RbK₃Cl₄ (space group Pm3̄m) | DFT-HSE06 | formation energy -2.08 eV/atom